Computed values

Compound  Case  Method  Remark  Result
low-density non-crystalline InGaZnO4 (mass density 4.75 g/cm³)  O atom (bonded to 1 In, 1 Ga and 1 Zn; 2.70 Å from the defect) at an O vacancy holding two H (charge +2; as one H on metal and a hydroxyl; the missing O was bonded to 2 In and 1 Zn; nearest metals In at 2.0 Å, Zn at 2.5 Å, Zn at 2.8 Å, Zn at 3.7 Å and Ga at 4.0 Å)  HSE06 on r²SCAN geometries  such values missed their lab check; a learned potential made the glass; includes a lasting rearrangement of the glass  C_Q (e²qQ/h) of ¹⁷O 4.90 MHz
amorphous In-Ga-Zn oxide (In:Ga:Zn = 3:1:2)  O atom (bonded to 2 In and 1 Ga; 3.16 Å from the defect) at interstitial H (charge +1; as a hydroxyl; nearest metals In at 2.6 Å, In at 2.6 Å, In at 2.7 Å, In at 3.1 Å and In at 3.3 Å)  LAK on r²SCAN geometries  such values missed their lab check; a learned potential made the glass  C_Q (e²qQ/h) of ¹⁷O 6.45 MHz
a-InGaZnO (In:Ga:Zn = 4:2:3)  O atom (bonded to 2 In and 2 Zn; 3.90 Å from the defect) at interstitial H (charge +1; as a hydroxyl; nearest metals Zn at 2.3 Å, Zn at 2.4 Å, Zn at 2.4 Å, In at 2.5 Å and Ga at 3.0 Å)  r²SCAN  such values missed their lab check; a learned potential made the glass  C_Q (e²qQ/h) of ¹⁷O 3.30 MHz; quadrupolar asymmetry parameter ηQ 0.33
a-InGaZnO (In:Ga:Zn = 1:3:6)  O atom (bonded to 1 In and 3 Zn; 3.41 Å from the defect) at an O vacancy holding one H (charge +1; as H on metal; the missing O was bonded to 2 Ga and 2 Zn; nearest metals Ga at 1.9 Å, Zn at 2.1 Å, Zn at 2.5 Å, Ga at 3.0 Å and Zn at 3.1 Å)  r²SCAN  such values missed their lab check; a learned potential made the glass; the sign means little, as η is near 1  C_Q (e²qQ/h) of ¹⁷O 2.61 MHz; quadrupolar asymmetry parameter ηQ 0.91
a-InGaO (In:Ga = 1:1)  O atom (bonded to 3 In and 1 Ga at 1.84 to 2.41 Å), no defects, quench #4  HSE06 on r²SCAN geometries  such values missed their lab check; a learned potential made the glass  C_Q (e²qQ/h) of ¹⁷O -2.32 MHz
amorphous In-Ga-Zn oxide (In:Ga:Zn = 2:1:2)  O atom (bonded to 1 In and 3 Ga; 2.86 Å from the defect) at an O vacancy holding one H (charge +1; as H on metal; the missing O was bonded to 1 In, 1 Ga and 1 Zn; nearest metals Ga at 1.8 Å, Zn at 1.9 Å, In at 2.2 Å, In at 3.5 Å and Ga at 3.5 Å)  LAK on r²SCAN geometries  such values missed their lab check; a learned potential made the glass  C_Q (e²qQ/h) of ¹⁷O -1.51 MHz